DFT results

When the intermediate in the aqueous cleavage of the Hf-N bond of HfF3-NH2 (a cluster model of the oxidised surface of a nitride of Hf) by F⁻ (3 further explicit waters, etchant at 1 mol/L, a path on which the metal first binds the new group; at this point: with the bond whole and a new group other than water on the metal) is calculated with ωB97M-V/SMD//B3LYP-D4, the Hf(central)–N(leaving) Wiberg index is 0.32, the IAO charge on the central Hf atom is 1.83 e, the IAO charge q(N) of the leaving atom is -0.81 e and the Wiberg bond order of the new Hf–O bond is 0.74.